Crystal	Space group	Theory	Remark	Highest zone-center phonon frequency [cm⁻¹]
Al₅P₂AsSb₂	Imm2	GGA-PBEsol	without LO-TO splitting	419